Simulation summary

| crystal | system | method | remark | O K-edge absorption cross section at the 1st of 3 peaks [Mb] | peak absorption cross section at the oxygen K edge (2nd peak out of 3) [Mb] | O K-edge absorption cross section at the 3rd of 3 peaks [Mb] |
|---|---|---|---|---|---|---|
| amorphous InGaZnO4 (cooled at 270 K/ps) | O atom (neighbours Ga at 1.83 Å (which has 4 O), Zn at 1.89 Å (4 O), Ga at 1.92 Å (5 O)), defect-free, quenched sample 8, 1 eV broadening, energy scale calibrated to ZnO's measured peak | LAK with a full core hole on r2SCAN geometries | not checked against measurements; a learned potential made the glass | 1.09 | 0.66 | 0.42 |